## gaseous pyrazine
CCSD(T)//ωB97X-D3(BJ) results
remark: more diffuse functions might bind the anion more; the ion is at best metastable
adiabatic electron affinity EA_ad: -0.01 eV

## gaseous MnBr(CO), name: bromo(carbonyl)manganese
CCSD(T)//ωB97X-D3(BJ) results
remark: not checked against measurements; spin-contaminated; the ion may have a lower form
adiabatic electron affinity EA_ad: 1.31 eV
vertical detachment energy of the anion: 1.54 eV

## gaseous SnMe3(SiMe3), name: trimethyl(trimethylsilyl)tin
B2GP-PLYP-D3(BJ)//ωB97X-D3(BJ) results
remark: not checked against measurements; the ion is at best metastable
adiabatic electron affinity EA_ad: -0.62 eV
vertical detachment energy of the anion: 0.52 eV

## gaseous CH3Br, name: bromomethane
CCSD(T)//ωB97X-D3(BJ) results
remark: not checked against measurements
adiabatic electron affinity for forming the anion as weakly bound fragments: 0.49 eV
anion VDE (anion is a weakly bound complex of fragments): 3.41 eV

## gaseous CS2, name: carbon disulfide
CCSD(T)//ωB97X-D3(BJ) results
remark: not checked against measurements
adiabatic electron affinity EA_ad: 0.43 eV
vertical detachment energy of the anion: 1.17 eV

## gaseous Fe(dmbd), name: (2,3-dimethylbutadiene)iron
ωB97M-V//ωB97X-D3(BJ) results
remark: not checked against measurements; a ground state's spin is unsure; the ion may have a lower form
adiabatic electron affinity EA_ad: 0.48 eV
vertical detachment energy of the anion: 0.87 eV

## gaseous BiPh3, name: triphenylbismuth
ωB97M-V//ωB97X-D3(BJ) results
remark: not checked against measurements; the ion is at best metastable
adiabatic electron affinity EA_ad: -0.07 eV
vertical detachment energy of the anion: 0.70 eV

## gaseous MgMe(NH2), name: amido(methyl)magnesium
B2GP-PLYP-D3(BJ)//ωB97X-D3(BJ) results
remark: not checked against measurements; the ion is at best metastable
adiabatic electron affinity EA_ad: 0.09 eV
vertical detachment energy of the anion: 0.54 eV

## gaseous NbF4(CO), name: carbonyltetrafluoroniobium
ωB97M-V//ωB97X-D3(BJ) results
remark: not checked against measurements
adiabatic electron affinity EA_ad: 2.07 eV

## gaseous PCl(NHMe), name: chloro(methylamido)phosphorus
ωB97M-V//ωB97X-D3(BJ) results
remark: not checked against measurements
adiabatic electron affinity EA_ad: 1.24 eV

## gaseous Mo(NH2)3, name: triamidomolybdenum
B2GP-PLYP-D3(BJ)//ωB97X-D3(BJ) results
remark: not checked against measurements; spin-contaminated
adiabatic electron affinity EA_ad: 0.15 eV
vertical detachment energy of the anion: 0.12 eV

## gaseous nacnac, name: the neutral radical of the N,N'-dimethyl-2,4-pentanediiminato ligand
r2SCAN-D4//ωB97X-D3(BJ) results
remark: this method's mean absolute error is over its lab check's limit
adiabatic electron affinity EA_ad: 1.66 eV